Computed values

ordered Ta1.5Nb1.5Pt (R32)
functional: hybrid DFT (HSE06)
density of states within about 0.4 eV of the Fermi level: 0.727 states/eV per atom